First-principles data

compound, case, method, min. bond length (Fe-OH) [Å], maximum Fe–OH bond distance [Å], Fe–OH₂ distance [Å]
[Fe(OH)3(H2O)]⁻ anion in water, "distorted tetrahedral, quintet", B3LYP-D4/C-PCM with no outer waters, 1.943, 2.023, 2.229